According to PBEsol, Bi2AuK5 (space group R-3m) has a VRH shear modulus G of 5.30 GPa, a Hill-averaged Young's modulus of 14.30 GPa, an elastic constant C11 of 29.09 GPa, an elastic constant C12 of 13.76 GPa and an elastic constant C13 of 3.97 GPa.